Calculated properties

Calculations on the reaction Al(acac)3* + 3 H* (on O) → Al vacancy holding 3 H + Al(acac)3(g) at a top Al atom (originally bonded to 3 O) on bare α-Al2O3(0001) (1.37 nm² cell) with rev-vdW-DF2//r2SCAN+rVV10 (remark: not checked against measurements; a state may be metastable; crowded by its periodic images) yield a desorption energy of the volatile etch product of 4.11 eV.
Calculations on the Cᵢ defect in HfSiO₄ (hafnium silicate) [I4₁/amd, No. 141] (in the lowest form on its migration path) with r2SCAN (remark: a rival form or path lies close; not checked against measurements) yield a relaxation volume (charge state -2, electron reservoir at the VBM) of 10.7 Å3 and a relaxation volume ΔV_rel of the -2 charge state, Fermi energy at the conduction band edge of 2.7 Å3.
Calculations on a suspended 8-cation-layer-thick TiO₂ membrane cut parallel to the (110) plane of anatase (I41/amd) (bare) with HSE06 on r2SCAN+rVV10 geometries (remark: not checked against measurements; the k-mesh can miss a band edge) yield an ionization energy averaged over both surfaces of 8.02 eV, an average electron affinity (EA) of the top and bottom surfaces of 3.93 eV and a computed Eg (counting any surface states) of 4.09 eV.
Calculations on Si₃N₄ (silicon nitride) [P6₃/m, No. 176] (β-Si3N4-type structure, in uniaxial strain normal to (11-20), lateral lattice held) with PBEsol yield a σ_true (tension, ε = 24%) of 48.4 GPa.
With PBE0-D3(BJ) on r2SCAN+rVV10 geometries, we obtain for one CO molecule in organosilicate glass (SiCOH) with CH2 as a quarter of its bridges (modelled as Si32C16O48H32) (remark: not checked against measurements; the glass is a bond-switching model; in some cells the top is approximate, as no saddle converged) a gas permeation barrier, taken as the maximum insertion energy along the easiest path through the glass with respect to the free gas (median of 5 supercells) of 0.51 eV and a median migration energy Em of 5 model cells (deepest site to the peak of the lowest-barrier path across the glass) of 0.83 eV.
Calculations on the gas-phase reaction RhCp(CO)(PH3) → RhCp(CO) + PH3 with a collision-limit estimate on r2SCAN-D4//PBE0-D3(BJ) (remark: not checked against measurements; the program warned about an electronic state; a ground state's spin is unsure) yield an upper bound on log10(k∞/s⁻¹) at 200 °C of -4.8, an upper bound on log10(k∞/s⁻¹) at 300 °C of -0.8 and an upper bound on log10(k∞/s⁻¹) at 400 °C of 1.9.
Calculations on the aqueous oxidation of the Si-Si bond of SiH2-SiH2 in the ring SiH2(SiH2)3 (a cluster model of amorphous silicon) by H2O2 (3 further explicit waters, etchant at 1 mol/L, one-step oxidation) with ωB97M-V/SMD//B3LYP-D4 (remark: this method missed its lab check) yield an electronic energy ΔE of the prereaction complex referenced to the free reactants of -24.8 kJ/mol, an electronic energy of the transition state relative to the separated reactants (2 Si-O bonds form, Si-Si breaks, O-O breaks and 3 H transfers) of 67.6 kJ/mol and a ΔE_elec of the product complex vs. separated reactants of -556.7 kJ/mol.
Calculations on the (131) face of ScSi (scandium monosilicide) [Cmcm, No. 63] (outer planes as cut: Si2/Sc/Sc/Si2 at depths of 0.0/0.4/1.7/2.1 Å, axes: 4.0 × 9.9 × 3.7 Å) with r2SCAN+rVV10//rev-vdW-DF2 (remark: not checked against measurements) yield an electron work function of 4.54 eV.
With r2SCAN, we obtain for an O atom (bonded to 3 In; 2.66 Å from the defect) at an O vacancy holding one H (charge +1; as H on metal; the missing O was bonded to 3 In and 1 Ga; nearest metals Ga at 1.9 Å, In at 2.2 Å, In at 2.4 Å, In at 2.6 Å and Ga at 3.6 Å) in glassy InGaZnO₄ (remark: not checked against measurements; a learned potential made the glass; without the cell's charged background, about 0.2 eV higher per unit of positive charge; with the core hole its sign may differ) an initial-state O 1s core-level shift (CLS) from the mean O binding energy in the defect-free film of 0.07 eV and an initial-state O 1s core-level binding energy shift relative to the same atom in the defect-free structure of 0.35 eV.
Calculations on the aqueous oxidation of the Ge-Ge bond of GeH(GeH3)(SiH3)-GeH3 (a cluster model of SiGe) by HO2⁻ (3 further explicit waters, etchant at 1 mol/L, one-step oxidation) with ωB97M-V/C-PCM//B3LYP-D4 (remark: this method missed its lab check) yield a G_rel of the reactant complex (RC) at 25 °C, with the infinitely separated reactants set to zero of 29.9 kJ/mol and a G(product complex) − G(separated reactants) at 25 °C of -308.0 kJ/mol.
Calculations on an M-phase (P21/c) HfO₂ (-111) film with 6 layers of metal ions and vacuum on both sides (bare, doped with 1 Ca for Hf and 1 O vacancy per 44 Å² cell, dopants in the outermost cation layer) with one-shot HSE06 on r2SCAN+rVV10 orbitals and geometries (remark: not checked against measurements) yield a solution energy (taking up rock-salt CaO and giving off monoclinic HfO2) of -0.700 eV per Ca.
Calculations on the Pt_{Si}–Hᵢ pair in diamond cubic silicon (charge -1, C1 but nearly Cs symmetry, local vibrational mode: the 3rd highest of 3, a bend or wag of H across its bond to Pt) with RPBE at r2SCAN's lattice (remark: the ground state's spin is unsure) yield a harmonic wavenumber for a supercell of 64 lattice sites with single-k-point sampling of 582 1/cm.
Calculations on thermal atomic layer deposition of Rh on Rh(111) from RhH(CO)₄ and O₂, with RhH(CO)₄ dosed first (doses: 10 Pa for 2 s then 100 Pa for 10 s, with 5 s purges) with a mean-field microkinetic model on optB88-vdW//rev-vdW-DF2 (worse than guessing on published processes) (remark: this model missed its lab check; the model has no sink for the precursor's carbon, so any that stays limits growth) yield a T_low of the atomic layer deposition window, scanned from 50 to 400 °C of 50 °C.
With LAK, we obtain for CdPd₅As [P4/mmm, No. 123] (r2SCAN structure) a ρ₀λ product along a (constant mean free path approximation) of 16.8 ×10⁻¹⁶ Ω m², a resistivity–mean free path product for transport along c, constant-λ approximation of 13.2 ×10⁻¹⁶ Ω m² and a ρλ product (constant mean free path, from the direction-averaged conductivity) of 15.4 ×10⁻¹⁶ Ω m².
With r2SCAN+rVV10, we obtain for the reaction Ru(tmm)(CO)3 → Ru(tmm)(CO)2* + CO* (Ru(tmm)(CO)3 = tricarbonyl(trimethylenemethane)ruthenium) at a full inhibitor layer of benzotriazole (bound by benzotriazole → C6H4N3* + ½ H2; 4.7 per nm²), less one molecule per cell, on clean Cu(111) surface (1.48 nm² cell) (remark: the inhibitors move aside, over an unknown barrier) a QTAIM charge of the reacting Cu atom at the transition state of 0.15 e, a QTAIM charge of the reacting Ru atom at the transition state of 0.70 e and a QTAIM charge of the reacting C atom at the transition state of 0.71 e.
Calculations on AlCl3 adsorbed on TiN(111), with a full layer of F in the places of the next N (coverage 1.08 per nm², intact) with r2SCAN+rVV10 (remark: an idealized termination; at best metastable, as a reacted form is lower in r2SCAN+rVV10) yield an E_def(surface) of 0.30 eV, an E_def(adsorbate) of 0.25 eV, an E_int between the deformed adsorbate and surface of -1.34 eV, a non-local van der Waals contribution to the adsorption energy of -0.36 eV, an adsorption ΔZPE of 0.03 eV and a largest harmonic wavenumber of the adsorbed species of 578 1/cm.
Calculations on the B_{C}–Hᵢ pair in cubic diamond (carbon) (in its lowest form at each charge) with HSE06 (remark: the pair may not be bound) yield a defect level E(-1/-2) − Ev, hydrostatic strain with ΔV/V₀ = -1.5% of 5.104 eV, a defect level E(-1/-2) − Ev, hydrostatic strain with ΔV/V₀ = +1.5% of 5.042 eV, a defect level (-1/-2) above Ev with -2% biaxial strain in the (001) plane, in the energetically preferred orientation of 4.980 eV, an ε(-1/-2) − E_VBM for the lowest-energy orientation under [110] uniaxial stress at -1% strain of 5.012 eV and an ε(-1/-2) − E_VBM for the lowest-energy orientation under [110] uniaxial stress at +1% strain of 4.959 eV.
With r2SCAN-D4//ωB97X-D3(BJ), we obtain for the gas-phase dissociative ionization e⁻ + ZrCl3(OSiMe3) → ZrCl3⁺ + OSiMe3 + 2 e⁻ (remark: not checked against measurements) a thermodynamic threshold (T = 0 K) of 13.41 eV.
Calculations on the reaction Hf* + NbCl5(g) → [1 Nb in Hf's place, with 1 Cl adsorbed]* + HfCl4(g) at a top Hf atom (originally bonded to 6 O) on m-HfO₂(-111), clean surface (1.31 nm² cell) with r2SCAN+rVV10 (remark: not checked against measurements) yield a calculated reaction energy of the conversion reaction of -1.10 eV.
Calculations on near-interface Ge dangling bond (back bonds: 2 Ge, 1 O) in SiO₂ on Ge(001) (0.6 Å into the Ge from interface 1, total charge 0, reaction: Ge• + H2O → Ge-OH + H) with r2SCAN+rVV10 (remark: one path at one site in one model; the bonds that change differ from those named; the released atom ends up bonded, not free; not checked against measurements) yield a reverse reaction barrier of 0.26 eV.
With transition-state theory on RPBE//r2SCAN+rVV10, we obtain for the reaction N-AlMeCl* + H → N-AlCl(CH2)* + H2 (hydrogen abstraction by a radical; following N-H* + AlMe2Cl → N-AlMeCl* + CH4; the grafted Al is bonded to one N and one NH2 of the surface) on AlN(10-10) with NH₂ and H coadsorbed on all surface Al and N sites, respectively (one per site) (0.93 nm² cell) (remark: not checked against measurements) a decadic logarithm of the rate of passage over the barrier (s⁻¹ per empty site) starting from gas at 1 Torr and 100 °C of 3.3, a decadic logarithm of the rate of passage over the barrier (s⁻¹ per empty site) starting from gas at 1 Torr and 200 °C of 3.7, a decadic logarithm of the rate of passage over the barrier (s⁻¹ per empty site) starting from gas at 1 Torr and 300 °C of 4.0 and a decadic logarithm of the rate of passage over the barrier (s⁻¹ per empty site) starting from gas at 1 Torr and 400 °C of 4.2.
Calculations on gaseous IrF2 (name: iridium difluoride) with ωB97X-D3(BJ) yield a net Hirshfeld charge on the Ir atom of 0.45 e, a Hirshfeld atomic charge of each F of -0.23 e, a Hirshfeld spin population on the Ir atom of 2.55 and a spin population (Hirshfeld) of each fluorine atom of 0.22.
Calculations on tin ad-atom on a free-standing SnO sheet one layer thick with rev-vdW-DF2 (remark: not checked against measurements) yield an E_f^0 referenced to α-tin of 1.89 eV, a zero-charge formation energy in Sn-rich growth conditions of 1.89 eV and a zero-charge formation energy in O-rich growth conditions of 4.52 eV.
With ωB97M-V//ωB97X-D3(BJ), we obtain for the gas-phase dissociative electron attachment e⁻ + Cr(acac)2 → Cr(acac)⁻ + acac (acac: acetylacetonato) (remark: not checked against measurements) a thermodynamic threshold (T = 0 K) of 4.94 eV.
With PBE0-D3(BJ)//ωB97X-D3(BJ), we obtain for the gas-phase dissociative electron attachment e⁻ + Ir(iPr-amd)(CO) → Ir(CO) + iPr-amd⁻ (iPr-amd: N,N'-diisopropylacetamidinato) (remark: not checked against measurements) a thermodynamic threshold (T = 0 K) of 1.87 eV.
With HSE06, we obtain for Pca2₁ Hf₀.₂₅Zr₀.₇₅O₂ with 12.5% Gd on cation sites, compensated by vacancies on 3.12% of O sites (stress-free, one quasi-random Zr21Hf7Gd4O62 cell, single domain, axis 1 the long one and 3 along the polarization as counted from fluorite) (remark: not checked against measurements; the polar phase is strongly distorted; a more distorted form of the stress-free polar phase is lower; uncertain, as one strain is very soft; linear only in small strains) a 31 component of the piezoelectric strain tensor d of -4.6 pm/V, a 32 component of the piezoelectric strain tensor d of -2.7 pm/V, a 15 component of the piezoelectric strain tensor d of -0.8 pm/V and a 24 component of the piezoelectric strain tensor d of 16.9 pm/V.
Calculations on wurtzite GaN with Zn on 16.7% of the cation sites and Ge on 16.7% of the cation sites (stress-free, one quasi-random Ga32Zn8Ge8N48 cell) with r2SCAN (remark: not checked against measurements) yield an ε⊥(0) relative to c at fixed strain of 10.23 and a static dielectric constant along c at fixed strain of 11.21.
Calculations on Al on Ti's site in tetragonal SrTiO3 [I4/mcm] (charge +1, spin 1, about C1 symmetry, nucleus: O with 1 Al at 1.89 Å, 1 Ti at 1.95 Å and 3 Sr at 2.77 to 2.82 Å, 2.61 Å from the atom with the most spin) with r2SCAN on HSE06 geometries (remark: some of the distortion may be the host's own; in a test radical the isotropic part was over 25% off the all-electron value) yield an isotropic ¹⁷O hyperfine constant A_iso of -13.4 MHz and an anisotropic ¹⁷O hyperfine coupling constant b (A∥ = a + 2b) of 6.89 MHz.
With PBEsol, we obtain for wurtzite AlN with Ca on 8.33% of the cation sites and Ti on 8.33% of the cation sites ((0001) film at -1% biaxial strain, one quasi-random Al40Ca4Ti4N48 cell, single domain) (remark: not checked against measurements) a piezoelectric coefficient e33 of 1.55 C m⁻², a piezoelectric coefficient e31 of -0.62 C m⁻², a piezoelectric coefficient e15 of -0.41 C m⁻² and an effective piezoelectric stress coefficient e31,f of a clamped film of -1.24 C m⁻².
Calculations on the reaction AlMe2(OiPr) → AlMe(OiPr)* + Me* (AlMe2(OiPr) = isopropoxodimethylaluminium) at a full inhibitor layer of butanethiol (bound by BuSH → C4H9S* + ½ H2; 5.7 per nm²), less one molecule per cell, on clean Ru(0001) surface (1.57 nm² cell) with r2SCAN+rVV10 (remark: not checked against measurements) yield a reaction energy from the separated reactants to the adsorbed products of -1.41 eV.
With optB86b-vdW, we obtain for a parallel bilayer of GaSe-type AlS on H-MoTe2 in AbA BccB stacking (sites lettered from the bottom, anions in capitals, strained to a common lattice) (remark: not checked against measurements) an Ev vs. top-surface vacuum level of -5.013 eV and a conduction band edge with respect to the vacuum level above the slab of -4.304 eV.
Calculations on F_O in amorphous In-Ga-Zn-O (In:Ga:Zn = 1:1:2) (at an O site originally bonded to Ga at 1.83 Å, Zn at 1.95 Å, Zn at 1.97 Å, Zn at 2.05 Å) with HSE06 (relaxed in HSE06) (remark: a learned potential made the glass; not checked against measurements; one site in one model) yield a ΔE for filling V_O with ½F₂ (q = 0 → +1, EF = E_CBM, negative if favorable) of -4.04 eV and a ΔE for filling V_O with ½F₂ (q = +2 → +1, EF = E_CBM, negative if favorable) of -4.90 eV.